compound & theory & isotropic shear modulus [GPa] & isotropic Young's modulus [GPa] & isotropic Poisson's ratio & elastic constant C11 [GPa] & elastic constant C12 [GPa] & elastic constant C13 [GPa] \\
\hline
cubic thallium manganese chloride & PBE0 & 17.4 & 44.8 & 0.290 & 61.3 & 22.7 & 22.7 \\